Computed values

cyclo[CCHCHCHCH]* + O* → cyclo[CCCHCHCH]* + OH* on Ir(100)
functional: harmonic transition-state theory on r²SCAN+rVV10//rev-vdW-DF2
remark: the same calculation in rev-vdW-DF2 missed its lab check on barriers
lg(k_f/s⁻¹) at 200 °C, site-normalised, unit coverages: 2.8
lg(k_f/s⁻¹) at 300 °C, site-normalised, unit coverages: 4.5
lg(k_f/s⁻¹) at 400 °C, site-normalised, unit coverages: 5.7
log10 of the reverse rate coefficient in s⁻¹ per surface site at 300 °C, for unit coverages of the reacting species: 2.9

reaction Rh(hfac)(CO)2* → Rh(hfac)(CO)* + CO* on Rh(211) precovered with 5.6 CH3 per nm², 1.78 nm² cell, hfac: hexafluoroacetylacetonate
functional: harmonic transition-state theory on optB88-vdW//rev-vdW-DF2
remark: the same calculation in rev-vdW-DF2 missed its lab check on clean surfaces' barriers; may be too fast, as any rise to the separated fragments isn't counted
lg(k_fwd/s⁻¹) at 200 °C: 7.5
lg(k_fwd/s⁻¹) at 300 °C: 8.2
lg(k_fwd/s⁻¹) at 400 °C: 8.7
common logarithm of the reaction probability per surface collision from the gas phase at 300 °C, layer blocking not included: 0.0

reaction Ru(MeCp)2* + O* → Ru(MeCp)* + cyclo[C(CH3)(O)CHCHCHCH]* on Ru(0001) precovered with 7.5 O per nm², supercell area of 1.59 nm²
functional: harmonic transition-state theory on RPBE//rev-vdW-DF2
remark: only an estimate, as no saddle converged; may be too fast, as any rise to the separated fragments isn't counted
lg(k_f/s⁻¹) at 200 °C, site-normalised, unit coverages: -14.1
lg(k_f/s⁻¹) at 300 °C, site-normalised, unit coverages: -9.3
lg(k_f/s⁻¹) at 400 °C, site-normalised, unit coverages: -6.0